Simulation summary

single indium adatom at the B-type step edge, with its triangular microfacet, on palladium (111) | r²SCAN+rVV10 (remark: the slab's magnetism may be an artefact) | step attachment energy at the ascending step edge, relative to the terrace (negative if bound to the step) -0.777 eV
single zirconium adatom at the B-type step edge, with its triangular microfacet, on iridium (111) | RPBE | step attachment energy at the ascending step edge, relative to the terrace (negative if bound to the step) -0.770 eV